Calculated properties

Fe(C3H4N2)2(H2O)4²⁺ (aq), octahedral, quintet, ligand bound by 2 ring N, protonated at ring N ×2; ligand, in any protonation state: pyrazole by ωB97M-V/SMD//B3LYP-D4 with 12 explicit outer waters → sum of IAO charges on the outer-shell water molecules 0.43 e